First-principles data

## tetragonal In₂Y₂Ge₂N in #139
DFT (PBEsol) results
D(E) averaged from about 0.2 eV below to about 0.2 eV above E_F: 0.377 states/eV per atom

## hexagonal AuTa₄C₂Sb in #187
DFT (PBEsol) results
D(E) averaged from about 0.2 eV below to about 0.2 eV above E_F: 0.286 states/eV per atom

## orthorhombic CdZr₂N in #63, at the lattice parameters of Zr₂ZnN
N12 results
D(E) averaged from about 0.2 eV below to about 0.2 eV above E_F: 0.494 states/eV per atom

## epsilon-niobium mononitride in #194, at 1.5 GPa
r2SCAN meta-GGA results
D(E) averaged from about 0.2 eV below to about 0.2 eV above E_F: 0.553 states/eV per atom